First-principles data

Calculations on cooperite (PtS) (+1.5% biaxial strain parallel to (001)) with DFT (PBE) (remark: without LO-TO splitting) yield a maximum zone-center phonon frequency (no LO-TO splitting) of 450 1/cm.
With PET-OMat-S+D3(BJ) (machine-learned potential), we obtain for trigonal InGaPAs (P3m1) (+1% biaxial strain parallel to (11-20), zero out-of-plane strain) (remark: without LO-TO splitting) a maximum zone-center phonon frequency (no LO-TO splitting) of 328 1/cm.
With PET-OMAD-S+D3(BJ) (machine-learned potential), we obtain for Ga4TeSe3 (P3m1) (-1.5% uniaxial strain along [1-100]) an energy difference ΔE with respect to the unstrained lattice of 1.342 meV atom⁻¹ and an applied uniaxial stress (σ > 0 for tension) of -1.192 GPa.
Calculations on cubic NiCu (Pm-3m) with LAK (remark: doubtful: it includes the strain energy of another functional's geometry) yield a formation energy of 0.17 eV/atom.